First-principles data

Q: What does HSE give for Ba2PtBi2 (C2/m)?
A: The computed band gap is 0.00 eV.

Q: What does r²SCAN give for BiNbSe (C2/m)?
A: The states at the Fermi level is 0.35 per eV per atom.

Q: What does r2SCAN+rVV10 shifted to the HSE06 gap give for Tl4Ru2OCl10 (I4/mmm)?
A: The refractive index at long wavelengths is 2.28, the electronic permittivity is 5.19, the refractive index at 589 nm is 2.49, the birefringence at long wavelengths is 0.410, the birefringence at 589 nm is 0.774 and the onset of direct absorption at 1 per μm is 1.85 eV.

Task: estimate the r²SCAN result for MgNi<sub>3</sub>In<sub>2</sub> (P6/mmm).
Answer: mean Bader charge (Mg) 1.53 e, mean Bader charge (Ni) -0.70 e and mean Bader charge (In) 0.29 e